Computed values

Within HSE, Na4BiIn3O8 (sodium bismuth indium oxide) (space group R-3m, no. 166) is found to have a computed bandgap energy of 2.46 eV.